Simulation summary

Task: estimate the RPBE//rev-vdW-DF2 result for CH3CH2I(ad) → C2H5(ad) + I(ad) on Cp/Ir(111) (Cp precoverage 1.9 × 10¹⁴ cm⁻²) (1.61 nm² cell) (remark: not checked against measurements; the layer has a lower arrangement that the search missed).
Answer: reaction energy with each species adsorbed separately -0.93 eV

Task: estimate the optB88-vdW on rev-vdW-DF2 geometries result for an ordered monolayer of the carboxylic acid C5H10O2 (R-COOH → RCOO* + ½ H2, R = butyl) on bare (100) surface of TiC (5.36 molecules per nm², 1 per cell) (remark: not checked against measurements).
Answer: reaction energy per molecule relative to the uncoated surface and gas-phase molecules (negative = favorable) -1.53 eV

Task: estimate the HSE06 on r2SCAN geometries result for a Ga atom (bonded to 4 O at 1.81 to 1.88 Å) in amorphous In-Ga-Zn-O (In:Ga:Zn = 1:2:1) (defect-free, quenched sample 8) (remark: such values missed their lab check; a learned potential made the glass).
Answer: nuclear quadrupole coupling constant C_Q of ⁷¹Ga 23.7 MHz

Q: What does PBEsol on r2SCAN geometries give for Mg migration by the interstitial mechanism in Ta4N5 (I4/m) (remark: not checked against measurements; a lower path may be missing)?
A: The activation energy for migration in the [001] direction is 4.94 eV, the upper limit on the migration energy for diffusion in all three dimensions is 5.57 eV and the dissolution energy of Mg at the rate-limiting saddle point (reference: bulk magnesium) is 4.49 eV.

Q: What does HSE06 hybrid DFT give for O vacancy with 2 added H atoms near the monoclinic HfO2(001)/amorphous SiO2 interface (6.2 Å into the amorphous SiO2 from interface 1) (remark: one site in one model; includes a wider rearrangement of the stack; its depth differs with its charge; not checked against measurements)?
A: The total energy gain from adding 2 free H atoms, charge state +2 throughout is 1.88 eV.

Task: estimate the r2SCAN meta-GGA result for a calcium dopant on a nickel site in NiSi (Pnma, orthorhombic) (remark: not checked against measurements).
Answer: dissolution energy of Ca with elemental bulk Ca and Ni as reference states 4.30 eV

Task: estimate the RPBE//rev-vdW-DF2 result for AlH3(N(CH3)3) adsorbed on Al/Sc-terminated Al3Sc(111) precovered with 2.5 (MeCp) per nm² (2.03 nm² cell) (remark: the same calculation in rev-vdW-DF2 missed its lab check on clean surfaces; the surface itself rearranges; the layer rearranges into a higher form than its reference, and a lower one may exist; it may split as it lands; an adsorbed state may be short-lived; may include a further rebuilding of the surface; the clean surface's cell may differ in width; it binds differently on the clean surface).
Answer: adsorption energy relative to that on the clean surface (positive = destabilized) 1.21 eV

Q: What does optB88-vdW//rev-vdW-DF2 give for the reaction 1/2 [Cu(iPr-amd)]2(g) + 1/2 AlH3(N(CH3)3)(g) → Cu(s) + 1/2 AlH2(iPr-amd)(g) + 1/2 HiPr-amd(g) + 1/2 N(CH3)3(g) (HiPr-amd: N,N'-diisopropylacetamidine, iPr-amd: N,N'-diisopropylacetamidinate) (remark: this method missed its lab check, putting depositions too far uphill)?
A: The electronic contribution to the reaction energy is -0.83 eV, the free energy change of the reaction at 200 °C, 1 bar of each gas is -1.29 eV, the free energy change of the reaction at 300 °C, 1 bar of each gas is -1.39 eV and the free energy change of the reaction at 400 °C, 1 bar of each gas is -1.49 eV.